DFT results

formula & space group & system & functional & remark & result \\
\hline
Cu8Ru & #139 & - & GGA-PBEsol & without LO-TO splitting & maximum zone-center phonon frequency (no LO-TO splitting) 239 cm-1 \\
Y5AsSe4 & #71 & - & MACE-MPA-0 (machine-learned potential) & - & V/N 24.2 Å3/atom \\
TiCo2Ge & #123 & - & r²SCAN & - & D_calc 8.040 g/cc; ⟨dNN⟩ 2.517 angstrom \\
Sc6AlN7 & I4/mmm & at 3 GPa & r²SCAN & - & V/N 10.9 Å3/atom \\
Sr2Li2TiSe5 & C2/m & - & r²SCAN & - & D_calc 4.397 g/cc; ⟨dNN⟩ 2.639 angstrom; a 13.65 angstrom; lattice constant b 4.015 angstrom; lattice parameter c 10.13 angstrom; conventional-cell β 120.7 ° \\
YHfNO2 & #24 & at 10 GPa & GGA-PBEsol & - & V/N 12.2 Å3/atom \\
NiCu6Zn & #123 & +0.75% biaxial strain in the (001) plane & r²SCAN & - & V/N 11.6 Å3/atom \\
Co3PtN & #115 & - & GGA-PBEsol & not the ground state & D_calc 12.28 g/cc; ⟨dNN⟩ 2.018 angstrom; a 3.739 angstrom; lattice parameter c 3.733 angstrom; mean distance d_avg of the 2 nearest atoms from the Co site 1.869 angstrom \\
LaY4LuO9 & #8 & - & r²SCAN & doubtful & orientationally averaged effective hole mass (harmonic average) 3.579 m_0 \\
Ba6Ni5O15 & R32 & - & r²SCAN & - & E_f -2.03 eV per atom \\
Ga3NAs2 & I-4m2 & - & PET-OMAD-S (machine-learned potential) & - & wavenumber of the lowest-lying optical phonon at the Brillouin zone centre (negative if imaginary) 65.96 cm-1 \\
BaAgTeF & P4/nmm & on the lattice of EuAgTeF & GGA-PBEsol & - & ⟨dNN⟩ 2.666 angstrom; mean distance d_avg of the 4 nearest atoms from the Ba site 2.558 angstrom \\